{"compound": "diffusion of the Ti vacancy along the (113) twin boundary in C54 TiSi2", "system": "conventional cell with a the shortest and c the longest edge", "method": "RPBE", "remark": "not checked against measurements", "segregation energy of the defect from the TiSi2 lattice interior (negative = trapped at the boundary) [eV]": -1.45}